Computed values

- β-Si3N4(0001) with 6.0 NH2 and 6.0 NH per nm², reaction N-Zr(NMe2)3* + NH3 + NH3 → N-Zr(NH2)(NMe2)2* + HNMe2 + NH3 (co-reactant's ligand exchange; following N-H* + Zr(NMe2)4 → N-Zr(NMe2)3* + HNMe2; the grafted Zr is bonded to one NH and one NH2 of the surface), 1.50 nm² cell: RPBE//r²SCAN+rVV10 (remark: not checked against measurements; includes a rearrangement of the surface) Eco-ads (both molecules, before reaction), negative if bound -0.29 eV
- α-cristobalite SiO2(101) slab terminated by 4.9 single Si–OH groups per nm² of surface, etch step (*O)SiF(CH3)2 + HF(g) + NH3(g) → *OH + NH3(g) + SiF2(CH3)2(g) (HF breaking the last Si-O back bond, with NH3 as the proton's relay), 1.63 nm² cell: HSE06-D3(BJ)//r²SCAN+rVV10 (remark: not checked against measurements; a proton is already shared or passed in the adsorbed state) simultaneous adsorption energy of both reactant molecules (below zero when bound) -1.74 eV